Computed values

Calculations on the (100) intermetallic AuAg₈ surface [I4/mmm] (4.3 Å film) with HSE06 (remark: doubtful: it includes the strain energy of another functional's geometry) yield a γ_surf of 0.91 J/m^2. Calculations on the (110) intermetallic Ti₄CoZn₃ surface [P4/mmm] (10.7 Å film) with SOGGA (remark: doubtful: it includes the strain energy of another functional's geometry) yield a γ_surf of 2.13 J/m^2. Calculations on a (100) slab of zinc titanium oxide (ZnTiO₃) [P-1] (9.9 Å film) with optB86b-vdW (remark: doubtful: it includes the strain energy of another functional's geometry) yield a γ_surf of 0.57 J/m^2. Calculations on a (110) slab of tantalum manganese germanide (TaMn₂Ge) [Fm-3m] (4.2 Å film) with r2SCAN yield a γ_surf of 1.68 J/m^2. Calculations on the (100) intermetallic TiIrAu surface [C2/m] (17.4 Å film) with r2SCAN yield a γ_surf of 1.97 J/m^2. Calculations on a (001) slab of barium tantalum nitride (Ba₂TaN₃) [C2/c] (13.2 Å film) with PBEsol yield a γ_surf of 0.71 J/m^2. Calculations on the (110) intermetallic Sr₃Mg₂ surface [P4/mmm] (11.8 Å film) with AM05 yield a γ_surf of 0.63 J/m^2. Calculations on the (11-20) surface of Co5Pd [P-3m1] (7.6 Å film) with MEAM (force field) yield a γ_surf of 2.08 J/m^2. Calculations on the (110) intermetallic Ti₃TaIn₂ surface [P4/mmm] (7.0 Å film) with PBEsol yield a γ_surf of 1.81 J/m^2. With PBEsol, we obtain for the (100) intermetallic Pt₃Cu₄ surface [C2/m] (5.2 Å film) a γ_surf of 1.95 J/m^2. With LDA, we obtain for the (001) ordered PbSe₀.₈Te₀.₂ surface [Immm] (10.9 Å film) (remark: doubtful: it includes the strain energy of another functional's geometry) a γ_surf of 0.64 J/m^2. Calculations on the (001) surface of La2HfZrPt2 [Ibam] (9.3 Å film) with r2SCAN yield a γ_surf of 1.35 J/m^2. With HSE06, we obtain for the (010) Bi₃TeSe₃ surface [P2₁/m] (8.1 Å film) (remark: doubtful: it includes the strain energy of another functional's geometry) a γ_surf of 0.15 J/m^2. Calculations on the (11-20) intermetallic Ni₃Fe surface [R-3m] (3.7 Å film) with PET-OMat-S (machine-learned potential) yield a γ_surf of 2.36 J/m^2. Calculations on the (100) intermetallic LaGa₂Al₄ surface [Cmmm] (10.6 Å film) with r2SCAN+SOC yield a γ_surf of 0.90 J/m^2. Calculations on the (11-20) ordered In₀.₆Al₀.₄Sb surface [R3m] (9.0 Å film) with TPSS (remark: doubtful: it includes the strain energy of another functional's geometry) yield a γ_surf of 0.38 J/m^2.